DFT results

compound	symmetry	case	functional	vacuum work function [eV]
AgPPd5	P4/mmm, tetragonal	(113) slab	r²SCAN	4.78
CaGa2Pt4	P42/mnm, tetragonal	(201) slab	PBEsol	4.43
AgLa2Se	Cmcm, orthorhombic	(010) slab	r²SCAN	2.76
Co3ScSi2	P6/mmm, hexagonal	(20-21) slab, NSP calculation	r²SCAN	4.50
Hf3Si	P42/n, tetragonal	(100) slab	r²SCAN	3.63
Ge2HfRh3	P63/mmc, hexagonal	(10-14) slab	r²SCAN	4.44
ScNbP	Pnma	(101) surface	r²SCAN	3.52
Rh2Si	Pnma	(210) surface	r²SCAN	4.88
Ge2NiPr	Cmcm, orthorhombic	(001) slab, NSP calculation	r²SCAN	3.94
Mn6Co5Ga	Cmmm	(100) surface	r²SCAN	4.36
NbPtSi	Pnma	(112) surface	r²SCAN	4.72
PPt5Sn	P4/mmm, tetragonal	(113) slab	r²SCAN	5.20